DFT results

compound  space group  system  functional  remark  result
AlIn2Sb3(100) surface  Pmmn  5.0 Å film  SOGGA  -  calculated band gap 0.00 eV
Fe3Y2Si(10-10) surface  P63/mmc  4.4 Å film  r2SCAN  -  surface energy 1.30 J/m²
SnRh6Cr  P4/mmm  Vac_Sn^×, 32-atom cell, from the pure elements  r2SCAN  -  formation energy 3.38 eV
ordered Zn2Sn0.5Ge0.5O4  C2/m  Vac_Zn^× (6-fold site), 28-atom cell, from the pure elements  r²SCAN+D3(BJ)-ATM  -  formation energy 5.97 eV
AlCu2Ag2  P3m1  -  rev-vdW-DF2  -  density of states within about 0.4 eV of the Fermi level 0.291 states/eV per atom
AlIn2P2As  P3m1  Ru_In (site 1 of 4), 1 in 16  PBEsol  -  calculated gap between filled and empty levels 0.000 eV
ordered Cd0.2Hg0.8S(010) surface  Cm  6.2 Å film  LDA  -  calculated smallest direct gap 0.941 eV
Ti3Ni4  R-3  Hf substituting for Ti, 1 in 12  r2SCAN  -  lattice constant a 11.22 Å; lattice constant c 5.016 Å; mean distance from the doped site to its 10 nearest neighbours 2.694 Å; change in volume per atom 1.409 %
Al2Ag5  P-1  Ga_Al, 1 in 8  r2SCAN  -  substitution energy 0.21 eV
Ir2TaMg  P4/mmm  -  LAK  -  density of states within about 0.4 eV of the Fermi level 0.477 states/eV per atom
ordered Ba0.5Sr1.5Zn(110) surface  P4mm  5.5 Å film  r²SCAN+SOC  doubtful: it includes the strain energy of another functional's geometry  surface energy 0.45 J/m²
TaLaCa2O6  R-3  La_Ca^×, 30-atom cell  r2SCAN  -  calculated widest gap near the Fermi level 3.751 eV; calculated gap between filled and empty levels 0.456 eV
LiP  P21/c  Ca substituting for Li (9-fold site), 1 in 32  HSE06  -  substitution energy 0.60 eV
CaCs2I4  I4/mmm  -  HSE06+BSE  -  binding energy of the lowest direct exciton 0.808 eV; refractive index at 589 nm with excitons 1.989
Zn2Co3Nb2(10-11) surface  R-3m  10.7 Å film  SOGGA  doubtful  work function 3.56 eV
Ba2V2O5  P4/mmm  -  OFR2  -  density of states within about 0.4 eV of the Fermi level 0.542 states/eV per atom
lithium zirconate(100) surface  Cmmm  8.4 Å film  HSE06  -  electron affinity 1.07 eV
InSc4YN6  P-3m1  P_N (next to 3 Sc and 3 Y), 1 in 18  r2SCAN  -  lattice constant a 3.291 Å; lattice constant c 16.01 Å; mean distance from the doped site to its 6 nearest neighbours 2.517 Å; change in volume per atom 3.241 %
Al2Ti  Pmmn  -  HSE06  -  calculated band gap 0.00 eV
TaMn2S6  C2/m  -  HSE06  doubtful: the k-mesh, or the interpolation on it, may be too coarse  net magnetic moment 0.75 μB per atom
TaMnFeSn  F-43m  (110) surface, 10.7 Å film  r²SCAN+rVV10  -  largest spin moment on one atom 3.764 μB
Al5Co4Ir  Cmmm  Vac_Al^× (next to 6 Al and 8 Co), 40-atom cell, from the pure elements  LDA  doubtful: it includes the strain energy of another functional's geometry  formation energy 3.57 eV
NiPtCo4  P6/mmm  -  PBEsol  -  density of states within about 0.2 eV of the Fermi level 1.080 states/eV per atom; spin polarisation near the Fermi level -74.12 %; shear modulus (Hill average) 86.97 GPa; Young's modulus (Hill average) 232.7 GPa; elastic constant C11 421.4 GPa; elastic constant C12 164.2 GPa
Nb2Ti2C3(001) surface  C2/m  5.3 Å film  r2SCAN  -  surface energy 2.58 J/m²